compound & symmetry & functional & result \\
\hline
C30H30Cl10N6Pu & P-1 & r2SCAN+rVV10 & nearest neighbours (N–H) 1.03 Å; nearest neighbours (H–C) 1.08 Å; nearest neighbours (C–C) 1.37 Å; nearest neighbours (H–Cl) 1.91 Å; nearest neighbours (Pu–Cl) 2.58 Å \\
SrBiO2(NO3) & Cm & r2SCAN & elastic constant (C11) 116 GPa; elastic constant (C12) 26.4 GPa; elastic constant (C13) 23.1 GPa; elastic constant (C22) 62.2 GPa; elastic constant (C23) 33.5 GPa; elastic constant (C33) 99.6 GPa \\
FeNi & P-6m2 & r2SCAN & mean Bader charge (Fe) 0.21 e; mean Bader charge (Ni) -0.21 e \\
CaSc5Zn6 & Immm & r2SCAN & colour CIELAB (L*) 75; colour CIELAB (a*) 2; colour CIELAB (b*) 1; colour CIELAB (C*) 3 \\